Ta(NtBu)(NEt2)3 adsorbed on bare TiN(111), ending in Ti, undissociated, 0.68 molecules/nm²; r2SCAN+rVV10 (remark: the slab's magnetism is unchecked; the slab's magnetism is probably much exaggerated; at best metastable, as a reacted form is lower in r2SCAN+rVV10); maximum change in C–N bond length upon adsorption: 0.049 Å
Ta(NMe2)5 adsorbed on bare Ti(0001), coverage 0.84 per nm², intact; r2SCAN+rVV10 (remark: partly dissociated, with a bond stretched by over 18%; may include a change of the slab's magnetic state; the slab's magnetism is unchecked; the slab's magnetism is probably much exaggerated; at best metastable, as a reacted form is lower in r2SCAN+rVV10); maximum change in C–N bond length upon adsorption: 0.027 Å